1. bare Mo(110), C atom (bonded to H, 2 C and Hf; one of 7 alike) of intact adsorbed Hf(MeCp)2Me(OMe), coverage 0.65 per nm²: r2SCAN on r2SCAN+rVV10 geometries (remark: partly dissociated, with a bond stretched by over 18%; at best metastable, as a reacted form is lower) C Bader charge (ground state) -0.20 e, C Bader charge (core-hole state, incl. hole charge) -1.32 e, ΔN$_{Bader}$ of the adsorbate (core-hole state minus ground state, overestimates charge transfer) 0.80, spread of initial-state C 1s binding-energy shifts over like sites (maximum minus minimum) 0.29 eV
2. a-HfO$_2$ functionalized with OH at 6.7 groups/nm², C atom (bonded to 2 H and O, and to O of the surface) of intact adsorbed HCHO, surface coverage 0.84 nm⁻²: r2SCAN on r2SCAN+rVV10 geometries (remark: one small patch, and a learned potential made the glass; at best metastable, as a reacted form is lower; a bond of the surface opens) C Bader charge (ground state) 1.06 e, C Bader charge (core-hole state, incl. hole charge) -0.02 e, ΔN$_{Bader}$ of the adsorbate (core-hole state minus ground state, overestimates charge transfer) 0.60
3. hydroxylated hexagonal La2O3(0001), with 10.0 OH per nm², C atom (in C6H18N3Zr; bonded to 3 H and N; one of 6 alike) of the adsorbed product of the step O-H* + Zr(NMe2)4 → O-Zr(NMe2)3* + HNMe2, coverage 0.83 per nm²: r2SCAN on r2SCAN+rVV10 geometries (remark: one of several forms of this termination; the surface is metastable, as it has a lower form; the product may have lower forms) C Bader charge (ground state) 0.38 e, spread of initial-state C 1s binding-energy shifts over like sites (maximum minus minimum) 0.39 eV
4. bare β-Si$_3$N$_4$ (0001) surface, C atom (bonded to 2 F and 2 C; C-F 1.33 Å, C-C 1.57 to 1.58 Å; one of 3 alike) of intact adsorbed octafluorocyclobutane, surface coverage 0.67 nm⁻²: r2SCAN on r2SCAN+rVV10 geometries (remark: the surface is metastable, as it has a lower form; at best metastable, as a reacted form is lower) C Bader charge (ground state) 1.35 e, spread of initial-state C 1s binding-energy shifts over like sites (maximum minus minimum) 0.18 eV
5. Ge(100)-(2×1) with every dimer capped by one OH and one H, the OH groups aligned on one side of the row, C atom (in C4H12NSi; bonded to 2 H, N and C; one of 2 alike) of the adsorbed product of the step O-H* + SiH2(NEt2)2 → O-SiH2(NEt2)* + HNEt2, surface coverage 0.78 nm⁻²: r2SCAN on r2SCAN+rVV10 geometries (remark: the product may have lower forms) C Bader charge (ground state) 0.40 e, C Bader charge (core-hole state, incl. hole charge) -0.73 e, ΔN$_{Bader}$ of the adsorbate (core-hole state minus ground state, overestimates charge transfer) 0.09, spread of initial-state C 1s binding-energy shifts over like sites (maximum minus minimum) 0.10 eV
6. bare (100) face of TiN, C atom (in C6H14N; bonded to 3 H and C; one of 4 alike) of the adsorbed product of the step SiH3* → SiH2* + H* (earlier: SiH3(NiPr2) dissociates at its bond to NiPr2), surface coverage 0.86 nm⁻²: r2SCAN on r2SCAN+rVV10 geometries (remark: the product may have lower forms) C Bader charge (ground state) 0.02 e, spread of initial-state C 1s binding-energy shifts over like sites (maximum minus minimum) 0.30 eV
7. SiO$_2$(101) (α-cristobalite, single SiOH: 4.9 nm⁻²), C atom (in C4H9O2Sb; bonded to 2 H, O and C) of the adsorbed product of the step O-Sb(OEt)2* + H → O-Sb(OEt)(OCHMe)* + H2 (earlier: Sb(OEt)3 binds at O-H and loses OEt as EtOH), surface coverage 0.61 nm⁻²: r2SCAN on r2SCAN+rVV10 geometries (remark: the product may have lower forms) C Bader charge (ground state) 0.50 e
8. clean (0001) surface of cobalt, C atom (in C5H5Co; bonded to H, 2 C and Co; one of 5 alike) of the adsorbed product of the step Co(C5H5)(CO)* → Co(C5H5)* + CO* (earlier: CoCp(CO)2 dissociates at its bond to CO), surface coverage 1.19 nm⁻²: r2SCAN on r2SCAN+rVV10 geometries (remark: the product may have lower forms) C Bader charge (ground state) -0.15 e, C Bader charge (core-hole state, incl. hole charge) -1.26 e, ΔN$_{Bader}$ of the adsorbate (core-hole state minus ground state, overestimates charge transfer) 0.80
9. bare Cu(111), C atom (in C2H5; bonded to 3 H and C; one of 2 alike) of the adsorbed product of the step ZnEt* → Zn* + Et* (earlier: ZnEt2 dissociates at its bond to Et), coverage 1.14 per nm²: r2SCAN on r2SCAN+rVV10 geometries (remark: the product may have lower forms) C Bader charge (ground state) -0.03 e, C Bader charge (core-hole state, incl. hole charge) -1.11 e, ΔN$_{Bader}$ of the adsorbate (core-hole state minus ground state, overestimates charge transfer) 0.59, spread of initial-state C 1s binding-energy shifts over like sites (maximum minus minimum) 0.05 eV